Calculated properties

compound  system  method  remark  energy of molecular adsorption, with negative values meaning bound [eV]
OH-terminated amorphous Al2O3 (7.2 OH nm⁻²)  hexanethiol adsorbed, in-plane cell area 1.11 nm²  rev-vdW-DF2//r2SCAN+rVV10  not checked against measurements; crowded by its periodic images; one patch of a glass that a learned potential made; the slab has a lower form  -1.08